Calculated properties

LaAu2ZnAl2 intermetallic [P-3m1, No. 164] / hybrid DFT (HSE06) (remark: doubtful: it includes the strain energy of another functional's geometry) / formation energy: -0.6 eV/atom
TiMo2Al2 [P4/mbm], (100) surface, 13.5 Å film / r2SCAN+SOC / surface energy: 2.8 J/m2